Relaxed structures from a DFT study of Ni on Si's site at the Si core of the Frank partial of vacancy type in SiC (P63mc)

They can include metastable forms and reference structures, such as a clean host or a free molecule. Learned potentials proposed many of the starting structures, and made any amorphous part.

The defect in the perfect supercell (C384NiSi383, charge -2, net moment 2 μB), relaxed in r2SCAN:
768
Lattice="15.992 -20.1532 0 15.992 20.1532 0 0 0 12.3107" pbc="T T T"
Si 17.742 -17.645 0.004
C 17.782 -15.726 0.001
C 10.66 -13.226 -0.001
C 15.992 -13.228 -0.001
C 21.323 -13.227 0
Si 14.217 -12.6 -0.001
Si 19.543 -12.599 0
C 8.883 -10.702 0
C 14.215 -10.7 -0.001
C 19.546 -10.7 0
Si 10.661 -10.078 -0.001
Si 15.992 -10.08 -0.001
Si 21.322 -10.079 0
C 10.661 -8.188 0
C 15.992 -8.188 -0.001
C 21.323 -8.189 -0.001
Si 7.107 -7.557 0
Si 12.438 -7.559 0
Si 17.769 -7.559 -0.001
Si 23.1 -7.558 -0.001
C 7.11 -5.665 0
C 12.439 -5.663 0
C 17.769 -5.663 -0.001
C 23.099 -5.663 -0.001
Si 5.329 -5.037 0.001
Si 10.661 -5.04 0
Si 15.992 -5.041 -0.001
Si 21.324 -5.039 -0.001
C 5.335 -3.153 0.001
C 10.663 -3.151 0
C 15.992 -3.151 0
C 21.322 -3.151 -0.001
Si 3.547 -2.518 0.002
Si 8.883 -2.52 0.001
Si 14.215 -2.52 0
Si 19.547 -2.52 -0.001
C 3.558 -0.628 0.005
C 8.889 -0.625 0.001
C 14.216 -0.625 0
C 19.544 -0.625 -0.001
Ni 0.011 -0.009 0.047
Si 5.32 -0.005 0.002
Si 10.661 -0.002 0
Si 15.992 -0.002 0
Si 21.323 -0.002 -0.001
C 5.332 1.887 0.002
C 10.663 1.887 0
C 15.992 1.887 0
C 21.322 1.887 -0.001
Si 7.101 2.515 0.001
Si 12.437 2.518 0
Si 17.769 2.518 -0.001
C 7.109 4.413 0
C 12.439 4.412 0
C 17.769 4.412 -0.001
C 23.099 4.413 -0.001
Si 5.327 5.032 0.001
Si 10.66 5.036 0
Si 15.992 5.037 0
Si 21.325 5.036 -0.001
C 10.661 6.925 0
C 15.992 6.924 0
C 21.322 6.925 -0.001
Si 8.883 7.556 0
Si 14.215 7.557 0
Si 19.546 7.557 0
Si 24.878 7.555 -0.001
C 14.215 9.449 0
C 19.546 9.45 0
C 8.884 9.451 0
Si 10.661 10.076 -0.001
Si 15.992 10.077 0
Si 21.323 10.076 0
C 10.661 11.962 -0.001
C 15.992 11.961 0
C 21.323 11.961 0
Si 12.439 12.598 -0.001
Si 17.767 12.6 0
C 12.438 14.487 -0.001
C 17.768 14.486 0.001
Si 15.991 15.134 0.001
C 15.993 17.008 0.004
Si 15.116 -17.642 1.519
Si 13.33 -15.118 1.54
Si 18.655 -15.119 1.536
C 13.323 -13.222 1.538
C 18.659 -13.223 1.541
Si 11.551 -12.597 1.538
Si 16.879 -12.601 1.537
C 11.548 -10.7 1.538
C 16.881 -10.7 1.538
C 22.211 -10.702 1.539
Si 7.996 -10.078 1.538
Si 13.327 -10.08 1.538
Si 18.657 -10.08 1.539
C 7.996 -8.19 1.539
C 13.326 -8.188 1.538
C 18.657 -8.189 1.538
C 23.988 -8.19 1.538
Si 9.772 -7.558 1.539
Si 15.103 -7.559 1.538
Si 20.434 -7.559 1.538
Si 25.766 -7.556 1.538
C 9.774 -5.664 1.539
C 15.104 -5.663 1.538
C 20.434 -5.663 1.538
C 25.765 -5.664 1.537
Si 7.995 -5.038 1.539
Si 13.327 -5.04 1.539
Si 18.658 -5.04 1.538
Si 23.991 -5.038 1.538
C 2.676 -3.166 1.539
C 7.999 -3.151 1.54
C 13.328 -3.151 1.539
C 18.657 -3.151 1.538
C 23.987 -3.151 1.537
C 29.316 -3.16 1.541
Si 6.217 -2.518 1.54
Si 11.55 -2.52 1.539
Si 16.881 -2.52 1.538
Si 22.213 -2.519 1.538
Si 27.549 -2.512 1.538
C 6.226 -0.625 1.541
C 11.552 -0.625 1.539
C 16.88 -0.625 1.538
C 22.208 -0.625 1.538
C 27.524 -0.622 1.549
Si 7.994 -0.002 1.54
Si 13.326 -0.002 1.539
Si 18.657 -0.002 1.538
Si 23.99 -0.002 1.537
Si 29.331 -0.011 1.513
C 2.669 1.887 1.543
C 7.998 1.887 1.54
C 13.328 1.887 1.539
C 18.657 1.887 1.538
C 23.986 1.888 1.538
C 29.317 1.889 1.538
Si 4.432 2.512 1.54
Si 9.771 2.517 1.539
Si 15.103 2.518 1.538
Si 20.436 2.518 1.538
Si 25.77 2.515 1.536
C 4.446 4.414 1.541
C 9.774 4.413 1.539
C 15.104 4.412 1.538
C 20.434 4.413 1.538
C 25.764 4.413 1.537
Si 7.994 5.035 1.539
Si 13.326 5.037 1.539
Si 18.658 5.037 1.538
Si 23.991 5.035 1.538
C 7.996 6.925 1.539
C 13.327 6.924 1.538
C 18.657 6.925 1.538
C 23.987 6.925 1.538
Si 6.217 7.554 1.539
Si 11.549 7.557 1.538
Si 16.881 7.557 1.538
Si 22.212 7.556 1.538
C 11.55 9.45 1.538
C 16.88 9.449 1.539
C 22.211 9.45 1.539
Si 7.995 10.075 1.538
Si 13.327 10.077 1.538
Si 18.657 10.077 1.539
C 13.326 11.961 1.538
C 18.658 11.962 1.539
Si 15.104 12.6 1.538
Si 20.434 12.596 1.539
C 15.103 14.486 1.539
C 20.438 14.484 1.54
Si 13.329 15.12 1.539
Si 18.658 15.117 1.538
C 15.096 -15.724 1.55
Si 2.653 -0.014 1.554
Si 16.89 17.658 1.552
C 0.977 -0.68 1.676
C 15.992 -18.265 3.079
Si 17.764 -17.643 3.072
C 17.768 -15.738 3.077
Si 15.988 -15.118 3.076
C 10.66 -13.227 3.077
C 15.993 -13.222 3.079
C 21.323 -13.227 3.078
Si 14.216 -12.599 3.076
Si 19.544 -12.598 3.078
C 8.884 -10.702 3.078
C 14.215 -10.7 3.077
C 19.547 -10.7 3.078
Si 10.661 -10.079 3.077
Si 15.992 -10.08 3.077
Si 21.322 -10.079 3.078
C 10.661 -8.189 3.078
C 15.992 -8.188 3.077
C 21.323 -8.189 3.077
Si 7.107 -7.557 3.078
Si 12.438 -7.559 3.077
Si 17.769 -7.559 3.077
Si 23.1 -7.558 3.077
C 7.109 -5.664 3.079
C 12.439 -5.663 3.078
C 17.769 -5.663 3.077
C 23.099 -5.664 3.076
Si 5.329 -5.036 3.077
Si 10.661 -5.04 3.078
Si 15.992 -5.04 3.077
Si 21.324 -5.039 3.076
Si 26.656 -5.037 3.076
C 5.335 -3.152 3.08
C 10.664 -3.151 3.078
C 15.992 -3.151 3.077
C 21.322 -3.151 3.076
C 26.65 -3.152 3.077
Si 3.552 -2.51 3.074
Si 8.884 -2.52 3.079
Si 14.215 -2.52 3.077
Si 19.547 -2.52 3.077
Si 24.879 -2.518 3.077
C 3.59 -0.621 3.093
C 8.889 -0.625 3.079
C 14.216 -0.625 3.077
C 19.544 -0.625 3.077
C 24.867 -0.625 3.08
C 30.208 -0.627 3.075
Si 0.021 -0.014 3.067
Si 5.34 -0.002 3.087
Si 10.661 -0.002 3.078
Si 15.992 -0.002 3.077
Si 21.323 -0.002 3.076
Si 26.651 -0.002 3.076
C 5.337 1.889 3.08
C 10.663 1.887 3.078
C 15.992 1.887 3.077
C 21.321 1.887 3.077
C 26.65 1.889 3.078
Si 7.105 2.517 3.079
Si 12.438 2.518 3.078
Si 17.769 2.518 3.077
Si 23.102 2.517 3.076
Si 28.437 2.512 3.07
C 7.11 4.414 3.079
C 12.439 4.413 3.078
C 17.769 4.412 3.077
C 23.098 4.413 3.076
C 28.427 4.414 3.078
Si 5.328 5.033 3.077
Si 10.66 5.036 3.078
Si 15.992 5.037 3.077
Si 21.324 5.036 3.077
Si 26.656 5.033 3.076
C 10.662 6.925 3.078
C 15.992 6.924 3.077
C 21.322 6.925 3.077
Si 8.883 7.556 3.078
Si 14.215 7.557 3.077
Si 19.546 7.557 3.077
Si 24.878 7.555 3.077
C 14.215 9.449 3.077
C 8.884 9.45 3.077
C 19.546 9.45 3.078
Si 10.661 10.076 3.077
Si 15.992 10.077 3.077
Si 21.322 10.076 3.078
C 10.661 11.962 3.077
C 15.992 11.961 3.078
C 21.323 11.962 3.079
Si 12.439 12.597 3.077
Si 17.768 12.599 3.078
C 12.436 14.485 3.078
C 17.769 14.487 3.078
Si 15.989 15.118 3.078
C 15.987 16.989 3.083
Si 14.219 17.637 3.071
Si 15.109 -17.641 4.61
C 15.102 -15.738 4.617
Si 13.328 -15.121 4.615
Si 18.653 -15.122 4.614
C 13.326 -13.227 4.616
C 18.658 -13.227 4.617
Si 11.551 -12.599 4.615
Si 16.88 -12.598 4.616
C 11.549 -10.701 4.616
C 16.881 -10.699 4.617
C 22.211 -10.702 4.616
Si 7.996 -10.078 4.616
Si 13.327 -10.08 4.616
Si 18.657 -10.079 4.616
C 7.996 -8.19 4.617
C 13.327 -8.188 4.616
C 18.657 -8.188 4.616
C 23.988 -8.19 4.616
Si 9.772 -7.558 4.617
Si 15.104 -7.559 4.616
Si 20.434 -7.559 4.616
Si 25.766 -7.557 4.615
C 9.774 -5.664 4.617
C 15.104 -5.663 4.616
C 20.434 -5.663 4.615
C 25.763 -5.665 4.615
Si 7.995 -5.038 4.617
Si 13.327 -5.04 4.616
Si 18.658 -5.04 4.616
Si 23.989 -5.039 4.615
C 8 -3.152 4.618
C 13.328 -3.151 4.616
C 18.657 -3.151 4.615
C 23.985 -3.152 4.615
C 29.316 -3.153 4.616
C 2.665 -3.149 4.617
Si 6.219 -2.518 4.618
Si 11.55 -2.52 4.617
Si 16.881 -2.52 4.616
Si 22.212 -2.52 4.615
Si 27.544 -2.518 4.614
C 0.884 -0.621 4.641
C 6.235 -0.625 4.625
C 11.553 -0.625 4.617
C 16.88 -0.625 4.616
C 22.206 -0.625 4.616
C 27.538 -0.625 4.615
Si 2.663 -0.007 4.615
Si 8 -0.002 4.621
Si 13.327 -0.002 4.616
Si 18.657 -0.002 4.615
Si 23.986 -0.002 4.615
Si 29.326 -0.005 4.606
C 2.666 1.887 4.618
C 8 1.888 4.618
C 13.328 1.887 4.616
C 18.656 1.887 4.615
C 23.985 1.888 4.616
C 29.317 1.888 4.614
Si 4.438 2.513 4.616
Si 9.772 2.518 4.617
Si 15.104 2.518 4.616
Si 20.435 2.518 4.615
Si 25.768 2.517 4.614
C 4.442 4.413 4.617
C 9.774 4.413 4.617
C 15.104 4.412 4.616
C 20.433 4.413 4.615
C 25.762 4.414 4.616
Si 7.994 5.035 4.617
Si 13.326 5.037 4.616
Si 18.658 5.037 4.616
Si 23.99 5.036 4.615
C 7.997 6.925 4.617
C 13.327 6.924 4.616
C 18.657 6.925 4.616
C 23.987 6.926 4.616
Si 6.217 7.555 4.617
Si 11.549 7.556 4.616
Si 16.881 7.557 4.616
Si 22.212 7.557 4.616
C 11.55 9.45 4.616
C 16.88 9.45 4.616
C 22.211 9.451 4.617
Si 7.996 10.075 4.616
Si 13.327 10.076 4.616
Si 18.657 10.077 4.616
C 13.326 11.96 4.616
C 18.657 11.962 4.617
Si 15.103 12.597 4.617
Si 20.433 12.598 4.617
C 15.101 14.484 4.618
C 20.434 14.49 4.617
Si 13.327 15.117 4.615
Si 18.653 15.121 4.615
Si 16.874 17.644 4.614
C 15.988 -18.262 6.157
Si 17.765 -17.642 6.157
C 17.768 -15.74 6.156
Si 15.989 -15.122 6.155
C 10.661 -13.227 6.154
C 15.993 -13.226 6.155
C 21.323 -13.228 6.155
Si 14.216 -12.6 6.155
Si 19.544 -12.6 6.155
C 8.884 -10.702 6.155
C 14.215 -10.701 6.155
C 19.546 -10.701 6.155
Si 10.662 -10.079 6.155
Si 15.993 -10.079 6.155
Si 21.322 -10.079 6.155
C 10.662 -8.189 6.155
C 15.992 -8.188 6.155
C 21.322 -8.189 6.155
Si 7.106 -7.557 6.155
Si 12.438 -7.559 6.155
Si 17.769 -7.559 6.155
Si 23.1 -7.558 6.154
C 7.108 -5.663 6.156
C 12.439 -5.663 6.155
C 17.769 -5.663 6.155
C 23.098 -5.664 6.154
Si 5.327 -5.036 6.156
Si 10.661 -5.04 6.155
Si 15.992 -5.04 6.155
Si 21.323 -5.04 6.154
Si 26.654 -5.038 6.154
C 5.332 -3.15 6.157
C 10.664 -3.151 6.156
C 15.992 -3.151 6.155
C 21.32 -3.151 6.154
C 26.65 -3.152 6.153
Si 3.548 -2.515 6.157
Si 8.885 -2.519 6.156
Si 14.216 -2.52 6.155
Si 19.546 -2.52 6.154
Si 24.878 -2.519 6.154
C 3.558 -0.623 6.16
C 8.894 -0.625 6.158
C 14.216 -0.625 6.155
C 19.542 -0.625 6.154
C 24.872 -0.625 6.153
C 30.202 -0.624 6.154
Si 0.002 -0.002 6.161
Si 5.33 -0.003 6.158
Si 10.664 -0.002 6.157
Si 15.992 -0.002 6.155
Si 21.32 -0.002 6.154
Si 26.656 -0.003 6.152
C 5.332 1.887 6.157
C 10.664 1.887 6.156
C 15.992 1.887 6.155
C 21.32 1.888 6.154
C 26.651 1.888 6.153
Si 7.105 2.516 6.156
Si 12.438 2.518 6.155
Si 17.769 2.518 6.155
Si 23.1 2.518 6.154
Si 28.435 2.514 6.154
C 7.108 4.413 6.156
C 12.439 4.413 6.155
C 17.769 4.412 6.155
C 23.097 4.414 6.154
C 28.428 4.414 6.154
Si 5.327 5.033 6.156
Si 10.661 5.036 6.155
Si 15.992 5.037 6.155
Si 21.323 5.037 6.154
Si 26.655 5.034 6.154
C 10.662 6.925 6.155
C 15.992 6.924 6.155
C 21.322 6.925 6.155
Si 8.883 7.556 6.155
Si 14.215 7.557 6.155
Si 19.546 7.557 6.155
Si 24.878 7.556 6.155
C 14.215 9.449 6.155
C 8.884 9.451 6.155
C 19.546 9.45 6.155
Si 10.661 10.076 6.155
Si 15.992 10.077 6.155
Si 21.322 10.077 6.155
C 10.661 11.962 6.155
C 15.992 11.96 6.155
C 21.322 11.964 6.155
Si 12.439 12.597 6.155
Si 17.768 12.599 6.155
C 12.436 14.487 6.154
C 17.768 14.49 6.156
Si 15.989 15.119 6.156
C 15.99 17 6.156
Si 14.215 17.637 6.154
Si 15.107 -17.64 7.701
C 15.101 -15.738 7.692
Si 13.327 -15.121 7.694
Si 18.652 -15.122 7.697
C 13.326 -13.226 7.693
C 18.658 -13.227 7.694
Si 11.551 -12.599 7.694
Si 16.88 -12.598 7.694
C 11.549 -10.701 7.694
C 16.881 -10.699 7.693
C 22.211 -10.702 7.694
Si 7.996 -10.078 7.694
Si 13.327 -10.079 7.694
Si 18.657 -10.079 7.693
C 7.996 -8.189 7.694
C 13.327 -8.188 7.694
C 18.657 -8.188 7.693
C 23.988 -8.19 7.693
Si 9.772 -7.558 7.694
Si 15.104 -7.559 7.694
Si 20.434 -7.559 7.694
Si 25.765 -7.557 7.693
C 9.774 -5.663 7.694
C 15.104 -5.663 7.694
C 20.434 -5.663 7.693
C 25.763 -5.665 7.693
Si 7.995 -5.038 7.695
Si 13.327 -5.04 7.694
Si 18.658 -5.04 7.694
Si 23.989 -5.039 7.693
C 7.999 -3.151 7.695
C 13.328 -3.151 7.694
C 18.657 -3.151 7.693
C 23.985 -3.152 7.692
C 29.315 -3.153 7.691
C 2.664 -3.149 7.697
Si 6.217 -2.518 7.696
Si 11.55 -2.52 7.695
Si 16.881 -2.52 7.694
Si 22.212 -2.52 7.692
Si 27.543 -2.518 7.693
C 0.881 -0.62 7.685
C 6.229 -0.625 7.694
C 11.554 -0.625 7.695
C 16.88 -0.625 7.694
C 22.205 -0.625 7.691
C 27.535 -0.625 7.69
Si 2.658 -0.007 7.702
Si 7.997 -0.002 7.695
Si 13.327 -0.002 7.695
Si 18.657 -0.002 7.693
Si 23.985 -0.002 7.69
Si 29.323 -0.005 7.699
C 2.664 1.888 7.697
C 7.999 1.887 7.695
C 13.328 1.887 7.694
C 18.657 1.887 7.693
C 23.984 1.888 7.691
C 29.316 1.888 7.693
Si 4.436 2.513 7.697
Si 9.772 2.518 7.695
Si 15.104 2.518 7.694
Si 20.435 2.518 7.693
Si 25.767 2.517 7.692
C 4.442 4.413 7.695
C 9.774 4.413 7.694
C 15.104 4.412 7.694
C 20.433 4.413 7.693
C 25.762 4.414 7.692
Si 7.994 5.035 7.695
Si 13.327 5.037 7.694
Si 18.658 5.037 7.694
Si 23.989 5.036 7.693
C 7.997 6.925 7.694
C 13.327 6.924 7.694
C 18.657 6.925 7.694
C 23.987 6.926 7.693
Si 6.217 7.554 7.694
Si 11.549 7.557 7.694
Si 16.881 7.557 7.694
Si 22.212 7.557 7.693
C 11.55 9.45 7.694
C 16.88 9.45 7.694
C 22.211 9.451 7.694
Si 7.995 10.075 7.694
Si 13.327 10.076 7.694
Si 18.657 10.077 7.694
C 13.326 11.96 7.693
C 18.657 11.963 7.694
Si 15.103 12.597 7.694
Si 20.433 12.598 7.695
C 15.101 14.484 7.693
C 20.434 14.49 7.695
Si 13.327 15.117 7.693
Si 18.653 15.121 7.696
Si 16.872 17.644 7.699
C 15.988 -18.263 9.233
Si 17.76 -17.643 9.243
C 17.767 -15.738 9.235
Si 15.986 -15.118 9.234
C 10.66 -13.226 9.232
C 15.993 -13.221 9.23
C 21.323 -13.228 9.233
Si 14.216 -12.599 9.233
Si 19.544 -12.598 9.233
C 8.884 -10.701 9.232
C 14.215 -10.699 9.232
C 19.546 -10.7 9.232
Si 10.661 -10.078 9.232
Si 15.992 -10.08 9.233
Si 21.322 -10.079 9.232
C 10.661 -8.189 9.232
C 15.992 -8.188 9.232
C 21.323 -8.189 9.232
Si 7.106 -7.557 9.233
Si 12.438 -7.559 9.233
Si 17.769 -7.559 9.233
Si 23.1 -7.558 9.232
C 7.108 -5.664 9.233
C 12.439 -5.663 9.233
C 17.769 -5.663 9.232
C 23.099 -5.664 9.232
Si 5.328 -5.036 9.235
Si 10.661 -5.04 9.233
Si 15.992 -5.04 9.233
Si 21.324 -5.039 9.232
Si 26.655 -5.037 9.231
C 5.333 -3.152 9.234
C 10.663 -3.151 9.233
C 15.992 -3.151 9.233
C 21.322 -3.151 9.232
C 26.65 -3.152 9.23
Si 3.549 -2.512 9.24
Si 8.883 -2.519 9.234
Si 14.216 -2.52 9.233
Si 19.547 -2.52 9.232
Si 24.878 -2.518 9.23
C 3.572 -0.622 9.232
C 8.889 -0.625 9.234
C 14.216 -0.625 9.233
C 19.544 -0.625 9.232
C 24.863 -0.625 9.225
C 30.201 -0.628 9.228
Si 5.33 -0.003 9.233
Si 10.661 -0.002 9.234
Si 15.992 -0.002 9.233
Si 21.323 -0.002 9.232
Si 26.646 -0.002 9.228
C 5.333 1.888 9.235
C 10.663 1.887 9.233
C 15.992 1.887 9.233
C 21.321 1.887 9.232
C 26.648 1.89 9.228
Si 7.103 2.516 9.234
Si 12.438 2.518 9.233
Si 17.769 2.518 9.232
Si 23.102 2.517 9.232
Si 28.435 2.513 9.238
C 7.109 4.413 9.233
C 12.439 4.412 9.233
C 17.769 4.412 9.232
C 23.098 4.413 9.232
C 28.425 4.415 9.229
Si 5.327 5.033 9.235
Si 10.66 5.036 9.233
Si 15.992 5.037 9.233
Si 21.324 5.036 9.232
Si 26.656 5.034 9.231
C 10.662 6.925 9.233
C 15.992 6.924 9.233
C 21.322 6.925 9.232
Si 8.883 7.556 9.233
Si 14.215 7.557 9.233
Si 19.546 7.557 9.232
Si 24.878 7.556 9.232
C 14.215 9.449 9.233
C 8.884 9.45 9.233
C 19.546 9.45 9.233
Si 10.661 10.076 9.233
Si 15.992 10.077 9.233
Si 21.322 10.076 9.232
C 10.66 11.962 9.232
C 15.992 11.961 9.233
C 21.323 11.963 9.232
Si 12.439 12.596 9.232
Si 17.768 12.599 9.233
C 12.436 14.484 9.23
C 17.768 14.487 9.233
Si 15.988 15.119 9.234
C 15.987 16.991 9.23
Si 14.216 17.637 9.236
Si 0.007 -0.01 9.26
C 0.931 -0.658 10.682
Si 15.113 -17.647 10.792
C 15.093 -15.724 10.757
Si 13.33 -15.117 10.768
Si 18.655 -15.119 10.776
C 13.323 -13.221 10.771
C 18.659 -13.223 10.77
Si 11.551 -12.597 10.771
Si 16.879 -12.601 10.773
C 11.548 -10.699 10.771
C 16.881 -10.7 10.771
C 22.211 -10.702 10.771
Si 7.996 -10.078 10.771
Si 13.327 -10.08 10.772
Si 18.657 -10.08 10.771
C 7.996 -8.19 10.771
C 13.326 -8.188 10.771
C 18.657 -8.188 10.771
C 23.988 -8.19 10.771
Si 9.772 -7.558 10.771
Si 15.103 -7.559 10.771
Si 20.434 -7.559 10.771
Si 25.766 -7.556 10.771
C 9.774 -5.663 10.772
C 15.104 -5.663 10.771
C 20.434 -5.663 10.771
C 25.764 -5.664 10.771
Si 7.995 -5.038 10.772
Si 13.327 -5.04 10.772
Si 18.658 -5.04 10.771
Si 23.991 -5.038 10.771
C 2.67 -3.16 10.774
C 7.999 -3.151 10.772
C 13.328 -3.151 10.772
C 18.657 -3.151 10.771
C 23.987 -3.151 10.77
C 29.314 -3.163 10.764
Si 6.216 -2.518 10.774
Si 11.55 -2.52 10.772
Si 16.881 -2.52 10.771
Si 22.213 -2.519 10.771
Si 27.548 -2.51 10.767
C 6.225 -0.625 10.774
C 11.552 -0.625 10.772
C 16.88 -0.625 10.771
C 22.207 -0.625 10.77
C 27.517 -0.621 10.751
Si 2.636 -0.012 10.777
Si 7.993 -0.002 10.773
Si 13.327 -0.002 10.772
Si 18.658 -0.002 10.771
Si 23.989 -0.003 10.77
Si 29.328 -0.008 10.786
C 2.665 1.887 10.775
C 7.998 1.887 10.773
C 13.328 1.887 10.772
C 18.657 1.887 10.771
C 23.986 1.888 10.77
C 29.313 1.89 10.768
Si 4.43 2.511 10.775
Si 9.771 2.517 10.772
Si 15.103 2.518 10.772
Si 20.436 2.518 10.771
Si 25.77 2.515 10.771
C 4.445 4.413 10.771
C 9.774 4.413 10.772
C 15.104 4.412 10.771
C 20.434 4.413 10.771
C 25.764 4.413 10.771
Si 7.994 5.035 10.772
Si 13.326 5.037 10.772
Si 18.658 5.037 10.771
Si 23.991 5.035 10.771
C 7.996 6.925 10.772
C 13.327 6.924 10.772
C 18.657 6.925 10.771
C 23.987 6.926 10.771
Si 6.217 7.554 10.772
Si 11.549 7.557 10.772
Si 16.881 7.557 10.771
Si 22.212 7.556 10.771
C 11.55 9.45 10.771
C 16.88 9.45 10.772
C 22.211 9.45 10.771
Si 7.995 10.075 10.771
Si 13.327 10.077 10.771
Si 18.657 10.077 10.772
C 13.326 11.961 10.771
C 18.657 11.962 10.772
Si 15.104 12.6 10.773
Si 20.433 12.597 10.772
C 15.103 14.486 10.773
C 20.436 14.486 10.773
Si 13.328 15.118 10.769
Si 18.656 15.12 10.774
Si 16.879 17.661 10.769
C 15.987 -18.153 12.307
Si 15.99 -15.136 12.308
Si 26.658 -5.034 12.309
C 26.654 -3.149 12.308
Si 24.882 -2.517 12.309
C 30.087 -0.659 12.293
C 24.871 -0.624 12.309
Si 26.661 -0.005 12.306
C 26.652 1.888 12.309
Si 23.102 2.517 12.309
Si 28.442 2.512 12.308
C 28.431 4.416 12.309
Si 26.659 5.033 12.309
Si 14.209 17.662 12.305
